GaAl4N2P3 (space group I-4m2), (100) surface, 7.2 Å film
functional: mBEEF
remark: doubtful: it includes the strain energy of another functional's geometry
specific surface energy: 0.83 J/m^2

Cu2Sb-type manganese aluminum germanide (space group P4/nmm), point defect Si_Mn, 25% Si-doped
functional: AM05
electronic DOS in a window of about ±0.4 eV centered on the Fermi energy: 0.611 states/eV per atom
spin polarization ratio near the Fermi energy: -41.87 %
total magnetic moment per cell: 3.167 Bohr magnetons
maximum site-projected spin moment: 1.596 Bohr magnetons

LuB2C (space group Pbam), neutral Lu vacancy, 32-atom cell
functional: LDA
electronic DOS in a window of about ±0.4 eV centered on the Fermi energy: 0.185 states/eV per atom

SrRh2Sn2 (space group I4/mmm), (101) facet, 8.2 Å thick film
functional: MS-PBEl
workfunction: 3.90 eV